Simulation summary

## trigonal Zr₃Pt₂AuAl₃ (P31m), point defect Au_Zr×, 54-atom simulation cell
HISS results
density of states within about 0.4 eV of the Fermi level: 0.378 states/eV per atom

## tetragonal Y₂AgGa₉ (P4/mmm), point defect Vac_Ga× (site 2 of 4), 24-atom simulation cell
r²SCAN+rVV10+SOC results
density of states within about 0.4 eV of the Fermi level: 0.350 states/eV per atom